Calculated properties

The neutral As vacancy in Ba₄Au₂AsP (P2/m, monoclinic) (32-atom simulation cell) was studied in BEEF-vdW (remark: doubtful: the moment doesn't fit the electron count, so bands are partly filled on this k-mesh), where its net μ_spin per cell equals 0.703 μ_B and its max. atomic spin moment ms equals 0.008 μ_B. Within GGA-PBEsol, a neutral Ir-on-Ge antisite in CuIrGeS4 (Imma) (28-atom cell) (remark: doubtful) is found to have a net μ_spin per cell of 0.101 μ_B and a max. atomic spin moment ms of 0.009 μ_B. Substitutional Sr on the Y site in hexagonal YH₃O₃ (substituted fraction x = 1/4) was studied in GGA-PBEsol (remark: doubtful: the cell isn't fully relaxed), where its net μ_spin per cell equals 0.708 μ_B and its max. atomic spin moment ms equals 0.028 μ_B. Substitutional Re on the Pt site in L12 PtNi₃ (Pm3̄m, cubic) (substituted fraction x = 1/8) was studied in r2SCAN meta-GGA (remark: doubtful), where its net μ_spin per cell equals 20.14 μ_B. Within HSE06 hybrid DFT, Al substituting for Hg (site 3 of 3) in MgCd4Hg3S8 (P3m1) (1 in 9) (remark: doubtful) is found to have a net μ_spin per cell of 0.000 μ_B and a max. atomic spin moment ms of 0.015 μ_B. Within r2SCAN-L, substitutional Na on the In site in cubic InP (F4̄3m, cubic) (substituted fraction x = 1/16) (remark: doubtful: the moment doesn't fit the electron count, so bands are partly filled on this k-mesh) is found to have a net μ_spin per cell of 0.889 μ_B and a max. atomic spin moment ms of 0.074 μ_B. The neutral O self-interstitial in cadmium iron oxide CdFe₂O₄ (I4₁/amd, tetragonal) (28-atom simulation cell) was studied in GGA-PBEsol (remark: doubtful), where its net μ_spin per cell equals 0.442 μ_B and its max. atomic spin moment ms equals 3.638 μ_B. Within TASK, substitutional C on the N site (site 2 of 3) in alpha-P₃N₅ (C2/c, monoclinic) (substituted fraction x = 1/20) is found to have a net μ_spin per cell of 0.998 μ_B and a max. atomic spin moment ms of 0.413 μ_B.